Simulation summary

- HfSiP [P4/nmm]: r2SCAN reflectance (450 nm) 48 %, reflectance (550 nm) 41 %, reflectance (633 nm) 38 %, reflectance (650 nm) 37 %
- LuY15O24 [C2]: r2SCAN shifted to the HSE06 gap onset of direct absorption at 1 per μm 5.72 eV, theoretical onset above band gap 0.10 eV, onset of direct absorption at 10 per μm 6.49 eV, direct absorption at 589 nm 0.00 per μm, efficiency of an ideal solar cell 0.5 μm thick by direct absorption 0.0 %
- K2Li2CeSe4 [C2/m]: r2SCAN+rVV10 volume 26 Å³/atom
- Y2MnNpO8 [C2/m]: r2SCAN shifted to the HSE06 gap theoretical onset above band gap 0.30 eV, onset of direct absorption at 10 per μm 3.48 eV, direct absorption at 589 nm 0.00 per μm, efficiency of an ideal solar cell 0.5 μm thick by direct absorption 7.6 %
- Ba2NpVO6 [Fm-3m]: r2SCAN mean electron effective mass 3.70 m_e
- MoSn2 [I4/mcm]: r2SCAN shear modulus 83.9 GPa, Young's modulus 206 GPa, Poisson ratio 0.23, density 8.88 g/cm³, hydrostatic bulk modulus 127 GPa, universal anisotropy index 0.03
- Fe3Ni6Rh [P2_1/m]: r2SCAN nearest neighbours (Fe–Ni) 2.43 Å, nearest neighbours (Ni–Ni) 2.47 Å, nearest neighbours (Ni–Rh) 2.52 Å
- SrCaTi2O6 [Pmc2_1]: r2SCAN shear modulus 91.6 GPa, Young's modulus 230 GPa, Poisson ratio 0.26, density 4.57 g/cm³, hydrostatic bulk modulus 155 GPa, universal anisotropy index 0.34
- Cd2Ru(CN)6 (cadmium hexacyanoruthenate(II)) [P-31m]: r2SCAN bulk modulus 64 GPa
- AuSn2SeS3 [R-3m]: r2SCAN + spin-orbit coupling valence spin splitting 0.00 meV, valence spin splitting coefficient α 0.00 eV Å, conduction spin splitting 0.00 meV, conduction spin splitting coefficient α 0.00 eV Å
- Na3ScSi2O7 [Pnma]: r2SCAN electrons per atom (filled shells, Sc 3d) 1.2, band centre from the valence band top (filled shells, Sc 3d) -2.78 eV, electrons per atom (filled shells, Si 3p) 0.9, band centre from the valence band top (filled shells, Si 3p) -3.81 eV, electrons per atom (filled shells, O 2p) 5.2, band centre from the valence band top (filled shells, O 2p) -2.22 eV
- Na2BaFeV2O8 [C2/m]: r2SCAN+U other spins edge below the valence band top 1.70 eV, other spins edge above the conduction band bottom 0.20 eV
- Na3PmTb2Te6 [C2/m]: r2SCAN+rVV10 (remark: 4f levels left out) theoretical band gap 1.4 eV
- CuHg(SeO3)2 [P2_1/c]: r2SCAN + spin-orbit coupling orbital moments (spins along [3 0 −4], Cu) 0.026 μB, orbital moments (spins along [1 0 0.80], Cu) 0.050 μB
- Tm3Cu4Si4 [Immm]: r2SCAN unscreened plasma energy of free electrons 3.24 eV, least unscreened plasma energy over polarisations 2.50 eV, lowest plasmon 16.37 eV, sunlight absorbed by an opaque piece 51 %, daylight through a 10 nm film 25 %, width of hyperbolic range 0.00 eV
- YCo2Ge4 [Pnma]: r2SCAN field gradient Vzz (Y) 3.46 ×10²¹ V/m², field gradient's asymmetry (Y) 0.50
- IrCuIn4 [P4/mmm]: r2SCAN elastic constant (C11) 132 GPa, elastic constant (C12) 68.1 GPa, elastic constant (C13) 72.2 GPa, elastic constant (C33) 136 GPa, elastic constant (C44) 31.7 GPa, elastic constant (C66) 33.7 GPa
- C16H15FN4O [P-1]: r2SCAN+rVV10 electron density of states mass 5.6 m_e, effective density of conduction states at 300 K 3.3e+20 per cm³, distance to the next conduction band 0.07 eV, hole mass 2.9 m_e, hole density of states mass 7.0 m_e, effective density of valence states at 300 K 4.7e+20 per cm³
- C10H14Cl2N2O2Pd [P-1]: r2SCAN+rVV10 nearest neighbours (H–C) 1.08 Å, nearest neighbours (N–C) 1.32 Å, nearest neighbours (C–O) 1.35 Å, nearest neighbours (N–Pd) 1.99 Å, nearest neighbours (Pd–Cl) 2.31 Å
- ZnVO3F [P2_1/m]: r2SCAN bulk modulus 130 GPa
- Ti2Ru3Ga [P-3m1]: r2SCAN reflectance (450 nm) 57 %, reflectance (550 nm) 57 %, reflectance (633 nm) 56 %, reflectance (650 nm) 55 %
- Hg2In2ZrCl6 [C2/m]: r2SCAN+rVV10 nearest neighbours (Zr–Cl) 2.46 Å, nearest neighbours (In–Cl) 2.94 Å, nearest neighbours (Hg–In) 3.37 Å
- CaMg15In4 [P4/mmm]: r2SCAN resistivity times mean free path along worst axis 17.6 ×10⁻¹⁶ Ω m²
- K2UNp2Se6 [C2/m]: HSE06 theoretical band gap 1.8 eV
- FrMoBr6 [C2/c]: r2SCAN+U+rVV10 net magnetic moment 0.1 μB/atom
- PtGeSi [P2_1/c]: r2SCAN mean Bader charge (Pt) -1.40 e, mean Bader charge (Ge) 0.37 e, mean Bader charge (Si) 1.03 e
- Er3CuSiS7 [P63]: r2SCAN bulk over shear modulus 1.99, longitudinal sound speed 4.63 km/s, transverse sound speed 2.54 km/s, mean sound speed 2.83 km/s, Debye temperature 312 K, minimum lattice thermal conductivity 0.74 W/(m K)
- V2PdPt [Cmmm]: r2SCAN interband ε2 (3 eV) 20, interband ε2 (5 eV) 8.2
- La2NiGaO6 [P2_1/c]: r2SCAN+U electrons per atom (filled shells, Ga 4s) 0.5, band centre from the valence band top (filled shells, Ga 4s) -6.65 eV, electrons per atom (filled shells, Ga 4p) 0.7, band centre from the valence band top (filled shells, Ga 4p) -4.47 eV, electrons per atom (filled shells, O 2p) 4.9, band centre from the valence band top (filled shells, O 2p) -2.75 eV
- TaOBr2Cl [C2/m]: HSE06 theoretical band gap 3.4 eV
- La3Mg [C2/m]: r2SCAN mean Bader charge (La) 0.17 e, mean Bader charge (Mg) -0.50 e
- La6As2Te3S [C2/m]: r2SCAN+rVV10 field gradient Vzz (As) 0.92 ×10²¹ V/m², field gradient's asymmetry (As) 0.50, quadrupole coupling size (As) 6.90 MHz, highest NQR line (As) 3.59 MHz, field gradient Vzz (S) -0.59 ×10²¹ V/m², field gradient's asymmetry (S) 0.20